Calculated properties

crystal	method	remark	adatom–B bond length (shortest) at the most stable site [angstrom]	vertical distance above the outermost atom of the clean surface, at the minimum-energy site [angstrom]	Bader charge at the most stable site [e]	absolute Hirshfeld spin moment of the adatom at its most stable site [μ_B]
single Ir adatom on monolayer h-BN under 1.5% of biaxial tension	r2SCAN+rVV10	functionals disagree on its spin	2.39	1.89	-0.05	2.59